Simulation summary

1. Cs2SBrF6 [Fm-3m, no. 225]: PET-MAD-S 1.6 (machine-learned potential) cell volume per atom 22 A^3/atom
2. GaAlO3 [Cm], +0.8% uniaxial strain along [001]: PET-OMat-S+D3(BJ) (machine-learned potential) cell volume per atom 10 A^3/atom
3. ordered IrPtGe0.5Si1.5 [Pm, no. 6], ε_biax = +2% in the (001) plane: r2SCAN cell volume per atom 15 A^3/atom
4. GeSiCSn [Pmm2, no. 25], under 8 GPa pressure: PBE cell volume per atom 17 A^3/atom
5. ordered GaTe0.25Se0.25S0.5 [P3m1, no. 156]: PBEsol+D3(BJ) cell volume per atom 23 A^3/atom
6. FeCo2Pt [C2/m, no. 12]: SCAN cell volume per atom 13 A^3/atom
7. HfTiO4 [Pc]: PBEsol cell volume per atom 11 A^3/atom
8. Rb3Ag3Bi2 [P-6m2]: PBE cell volume per atom 38 A^3/atom